{"formula": "am-InGaZnO4", "case": "Ga atom (neighbours O at 1.84, 1.84 and 1.90 Å; nearest metal Zn at 3.03 Å; 1.73 Å from the defect) with the most spin in its sphere at an O vacancy (charge +1; the missing O was bonded to 1 Ga and 2 Zn; nearest metals Ga at 1.7 Å, Zn at 2.1 Å, Zn at 2.4 Å, Ga at 3.2 Å and Ga at 3.4 Å)", "xc": "HSE06 on r2SCAN geometries", "remark": "a learned potential made the glass; it may ionize in a larger cell; this form is never the stable one in HSE06", "s-like net spin within the atom's PAW radius [electrons]": 0.110, "p component of the local spin magnetization in the PAW sphere [electrons]": 0.098, "d-orbital spin population in the atom's PAW sphere [electrons]": 0.008}
{"formula": "CH3C(N)CHO* + O* → CH3C(N)CO* + OH* on Cu(111)", "xc": "RPBE//rev-vdW-DF2", "transition-state energy relative to the separately adsorbed reactants [eV]": 1.02}
{"formula": "amorphous In-Ga-O with In:Ga = 1:1", "case": "O atom (bonded to 1 In and 2 Ga at 1.82 to 2.27 Å), pristine structure from quench run 4", "xc": "LAK on r2SCAN geometries", "remark": "such values missed their lab check; a learned potential made the glass", "¹⁷O C_Q [MHz]": 4.97}
{"formula": "B(CF3)2 + CF3 dissociation channel of the isolated B(CF3)3 molecule", "xc": "PBE0-D3(BJ)//ωB97X-D3(BJ)", "remark": "not checked against measurements", "bond strength (BDE, 0 K) [eV]": 4.11}